DFT results

[r2SCAN] interstitial O in non-crystalline Ga2O3, charge -2, as an oxide ion, with O bonded to Ga at 1.79 Å, Ga at 1.86 Å (remark: a learned potential made the glass): highest harmonic wavenumber of the defect with the host atoms frozen = 653 1/cm, net charge on that O (Bader partitioning) = -1.30 e
[HSE06 on r²SCAN geometries] amorphous gallium-zinc oxide (1:2 Ga:Zn), O atom (of a hydroxyl; neighbours Ga at 1.85 Å (which has 4 O), Zn at 1.97 Å (4 O); H at 1.010 Å; 1.01 Å from the defect) at interstitial H (charge -1; as a hydroxyl; nearest metals Zn at 2.4 Å, Ga at 2.4 Å, Zn at 2.4 Å, Zn at 2.7 Å and Zn at 2.7 Å) (remark: such values missed their lab check; a learned potential made the glass; metals trap two of the electrons, and in HSE06 such forms are almost never as stable as charge +1): ¹⁷O quadrupolar coupling constant C_Q = 5.43 MHz, asymmetry parameter of the nuclear quadrupole interaction = 0.63
[r²SCAN+rVV10] atomic Cl adsorbate on dimer-reconstructed Ge(100)-(2×1) carrying one H per dimer atom, 0.78/nm² coverage (remark: a self-trapped state could be lower; the gap nearly closes, so it's sensitive to the cell and method): net Bader charge of the adsorbate = -0.65 e, adsorption-induced vacuum level shift = 0.43 eV, unsigned net spin moment of the adsorbate by Hirshfeld population analysis = 0.06 μ_B
[r²SCAN+rVV10] perovskite CaTiO3:La,Al (4 La_Ca + 4 Al_Ti per 8 f.u.), SG P1, 1 SQS cell, unstressed, pc axes a ≤ b ≤ c (remark: this method missed its lab check; the perovskite cell's tilts and polarity may come from its cation order): soft-mode frequency ω_s in the a direction = 153 1/cm, b-axis soft-mode frequency = 210 1/cm, frequency of the soft mode polarized along c = 139 1/cm, a-axis soft-mode contribution normalized to the a-axis ionic dielectric constant = 0.16, fraction of the b-axis ionic permittivity due to the soft mode = 0.11, relative weight of the soft mode in the phonon part of the permittivity (E ∥ c) = 0.16
[HSE06 on r²SCAN geometries] amorphous In-Ga-Zn oxide (In:Ga:Zn = 4:2:3), O atom (neighbours Ga at 1.81 Å (which has 3 O), In at 2.05 Å (6 O), In at 2.11 Å (5 O); 2.64 Å from the defect) at an O vacancy (charge +1; the missing O was bonded to 1 In, 1 Ga and 1 Zn; nearest metals Ga at 1.7 Å, Zn at 1.9 Å, In at 2.1 Å, In at 3.2 Å and Ga at 3.3 Å) (remark: not checked against measurements; a learned potential made the glass; this form is never the stable one in HSE06): A_iso(¹⁷O) = -40.7 MHz, smallest-magnitude principal value of the ¹⁷O hyperfine tensor = -26.2 MHz, intermediate-magnitude ¹⁷O A-tensor principal component = -26.9 MHz, largest-magnitude principal component of the oxygen-17 hyperfine interaction = -69.0 MHz
[HSE06 ΔSCF] polar-oriented Al0.25Ga0.75N with Si3N4 overlayers, Al atom (bonded to 3 N at 1.84 Å; 0.0 Å from the defect's centre; 1.2 Å into the Al0.25Ga0.75N from the interface at the metal face (0001) of Al0.25Ga0.75N) at an Al dangling bond (backed by three N) (charge +1; 1.2 Å into the Al0.25Ga0.75N from the interface at the metal face (0001) of Al0.25Ga0.75N) in a stack (remark: atoms' shifts narrowly missed their lab check; one small model of the interface; the frozen core made Al's shifts 12% off in test molecules): Al 2p BE shift (reference: mean line position inside defect-free Al0.25Ga0.75N) = 1.30 eV
[HSE06 (relaxed in HSE06) + transition-state theory with r²SCAN prefactors] interstitial H in non-crystalline InGaZnO4, 168-atom cell, configuration 8 (remark: a learned potential made the glass; the activation energy is too high, to judge by measurements; corrected for the glass's own relaxation): effective activation energy of defect diffusion, charge state +1, 100 to 400 °C = 1.28 eV, log10 of the pre-exponential factor of the diffusion coefficient in cm²/s, q = +1, from 100 to 400 °C = -2.0
[rev-vdW-DF2] adlayer of Cp on N-terminated ε-TaN(10-11), 1.12 nm² of surface per periodic cell (remark: not checked against measurements): ΔE_f per adsorbate at 0.9 nm^-2 vs. CH4(g) and H2(g), mean = 3.66 eV, ΔE_f per adsorbate at 1.8 nm^-2 vs. CH4(g) and H2(g), mean = 3.77 eV, ΔE_f per adsorbate at 3.6 nm^-2 vs. CH4(g) and H2(g), mean = 4.03 eV
[transition-state theory on optB88-vdW//r²SCAN+rVV10] clean tungsten (110) surface, HfI4 adsorbed on a full inhibitor layer of ethanol (bound by EtOH → C2H5O* + ½ H2; 6.7 per nm²), cell footprint 1.48 nm² (remark: not checked against measurements; with estimated vibrations): Arrhenius E_des for intact molecular desorption at 250 °C = 0.64 eV, log10 k_des (k_des in s⁻¹) for desorption of the intact molecule at 150 °C = 10.1, log10 k_des (k_des in s⁻¹) for desorption of the intact molecule at 250 °C = 11.6, log10 k_des (k_des in s⁻¹) for desorption of the intact molecule at 350 °C = 12.6
[ωB97M-V//r²SCAN+rVV10] (benzene)(1,3-cyclohexadiene)ruthenium adsorbed on amorphous Si3N4 with 4.3 NH2 and 4.3 NH per nm², undissociated, 0.86 molecules/nm² (remark: not checked against measurements; one small patch, and a learned potential made the glass; the surface is metastable, as it has a lower form): adsorption energy (negative if bound) = -1.05 eV
[HSE06 ΔSCF on r²SCAN geometries] non-crystalline In–Ga–Zn oxide with [In]:[Ga]:[Zn] = 1:3:6, nearest metal to an H on metal at an O vacancy holding one H (charge -1; with two electrons trapped on metals) (remark: not checked against measurements; a learned potential made the glass; without the cell's charged background, about 0.2 eV higher per unit of positive charge; some sites may ionize in a larger cell; some sites include a lasting rearrangement of the glass; most sites are probably less stable than at charge +1): ΔE_B(Zn 2p) relative to the Zn average in the defect-free film (mean of 4 sites where the atom is Zn) = -0.12 eV, lowest Zn 2p binding energy shift among 4 Zn sites with respect to the Zn average in the defect-free film = -0.36 eV, Zn 2p binding energy minus its mean over Zn atoms in the defect-free film, highest of 4 sites where the atom in question is Zn = -0.02 eV
[rev-vdW-DF2] Co(CO)3(NO) adsorbed on Co/Si-terminated CoSi(100) precovered with 6.8 Cl per nm², 1.17 nm² cell (remark: this method missed its lab check on clean surfaces; the surface itself rearranges; a bond is so stretched that an adsorbate may be little more than its pieces; the layer rearranges into a higher form than its reference, and a lower one may exist): adsorption energy E_ads (negative = bound) = -1.35 eV
[rev-vdW-DF2 on r²SCAN+rVV10 geometries] low-k organosilicate glass (SiCOH) with a 1:1 CH3:Si ratio (Si22C22O33H66 supercell), one H2O molecule, in the limiting constriction of one cell, whose centre lies 1.9 Å from the nearest atom of the undistorted network, shortest contact 1.97 Å for H···H (remark: not checked against measurements; the glass is a bond-switching model; a lower path may be missing): activation energy of permeability (peak of the lowest-barrier path across the glass, gas-phase reference) = -0.12 eV, diffusion energy barrier ΔE_diff (top of the easiest pathway through the glass, with the lowest-energy site as zero) = 0.39 eV
[r²SCAN+rVV10] unsupported 5-cation-layer Hf0.5Zr0.5O2 (111) slab cleaved from the centrosymmetric orthorhombic Pbcn phase, Miller indices referred to a 4.9 × 5.7 × 5.2 Å cell, alternating Hf and Zr planes, clean surface (remark: not checked against measurements; it may have no barrier to the lower form; only metastable): mean metal–ligand bond distance ⟨d⟩ in metal layer 1 numbered from the termination with the higher vacuum level = 2.052 Å, mean metal–ligand bond distance ⟨d⟩ in metal layer 2 numbered from the termination with the higher vacuum level = 2.088 Å, mean metal–ligand bond distance ⟨d⟩ in metal layer 3 numbered from the termination with the higher vacuum level = 2.086 Å, mean metal–ligand bond distance ⟨d⟩ in metal layer 4 numbered from the termination with the higher vacuum level = 2.088 Å, mean metal–ligand bond distance ⟨d⟩ in metal layer 5 numbered from the termination with the higher vacuum level = 2.057 Å
[PBE0-D3(BJ)/SMD//B3LYP-D4 with 12 explicit outer waters] aqueous half-reaction [MoOCl(OH)2(H2O)2] + e⁻ ⇌ [MoCl(OH)4(H2O)]⁻ (remark: the method's mean absolute error on like measurements is 0.19 V): standard-state reduction potential referenced to SHE = -0.41 V
[r²SCAN-D4//ωB97X-D3(BJ)] gas-phase dissociative ionization e⁻ + TiCp(OMe)3 → TiCp(OMe)2⁺ + OCH3 + 2 e⁻ (remark: not checked against measurements): thermochemical threshold E_th(0 K) = 9.84 eV
[r2SCAN] one Cl atom replacing one O atom in amorphous In-Ga-Zn oxide (In:Ga:Zn atomic ratio 1:3:2), replacing O that had bonds to Ga (1.79 Å), Zn (1.94 and 2.10 Å) and In (2.41 Å), n-type limit (E_F at CBM), ½Cl2 and ½O2 reservoirs (remark: a learned potential made the glass; not checked against measurements; one site in one model; the ion has left its site, so it's more like an interstitial near a neutral vacancy): energy of formation for charge state -1 = 2.09 eV
[harmonic transition-state theory on r²SCAN+rVV10//rev-vdW-DF2] reaction Ru(acac)2(CO)* → Ru(acac)(CO)* + acac* on Ru(0001), acac: acetylacetonate (remark: the same calculation in rev-vdW-DF2 missed its lab check on barriers): log10(k_f/s⁻¹) at 200 °C = 7.0, log10(k_f/s⁻¹) at 300 °C = 8.0, log10(k_f/s⁻¹) at 400 °C = 8.8, lg(k_rev/s⁻¹) at 300 °C, site-normalised, unit coverages = 8.5
[r²SCAN+rVV10] non-polar orthorhombic (Pbcn) HfO2 with Si on 3.12% of the cation sites and uncompensated vacancies on 1.56% of the O sites, stress-free, one quasi-random Hf31SiO63 cell (remark: not checked against measurements): energy referenced to the polar Pca21 structure = 74.0 meV per formula unit
[LAK on r²SCAN geometries] non-crystalline In–Ga–Zn oxide with [In]:[Ga]:[Zn] = 2:1:1, Ga atom (bonded to 4 O; 3.86 Å from the defect) at interstitial H (charge -1; as H on metal; nearest metals In at 1.8 Å, Zn at 2.0 Å, In at 2.8 Å, In at 2.9 Å and Ga at 2.9 Å) (remark: such values missed their lab check; a learned potential made the glass; usually not the lowest form at this charge): ⁷¹Ga NMR quadrupolar coupling parameter C_Q = 11.3 MHz
[r2SCAN] Mo in Im-3m (remark: not checked against measurements): Sharvin conductance per unit area through the (001) plane = 1.24 ×10¹⁵ S/m², Sharvin conductance per unit area through the (110) plane = 1.16 ×10¹⁵ S/m², Sharvin conductance per unit area through the (111) plane = 1.21 ×10¹⁵ S/m², average Sharvin conductance per unit area over all plane orientations = 1.20 ×10¹⁵ S/m²
[PBEsol] 4H-SiC, W_i, at the energy minimum of the migration path (remark: a rival form or path lies close; not checked against measurements): minimum principal component of the elastic dipole tensor for q = 0 (positive = expansive) = 5.8 eV, second-largest principal component of the elastic dipole tensor for charge state 0 (positive if the defect expands the lattice) = 27.6 eV, largest principal value of the elastic dipole tensor in charge state 0 (positive for lattice expansion) = 27.6 eV
[r²SCAN+rVV10] isolated slab with 6 metal-atom layers built from bulk antipolar Pbca HfO2 in the (010) orientation, lattice allowed to relax in the film plane, areas evaluated as cut, nothing adsorbed, axes of the 10.0 × 5.2 × 5.0 Å cell (remark: not checked against measurements): lower principal in-plane strain from the bulk's lattice (positive if tensile) = 0.39 %, higher principal in-plane strain from the bulk's lattice (positive if tensile) = 1.49 %, energy gained by relaxing the in-plane lattice = 10.1 meV per cation
[DD-PBE0] one N atom replacing one O atom in amorphous In-Ga-Zn oxide (In:Ga:Zn atomic ratio 5:1:6), at the oxygen site whose three bonds to indium measured 2.14, 2.20 and 2.21 Å before defect formation (remark: a learned potential made the glass; not checked against measurements, and a related check on crystals missed; one site in one model): incorporation energy of ½N2 into the O vacancy (initial charge 0, final charge -1, Fermi energy at the CBM, negative if exothermic) = 1.44 eV, incorporation energy of ½N2 into the O vacancy (initial charge +2, final charge -1, Fermi energy at the CBM, negative if exothermic) = 1.15 eV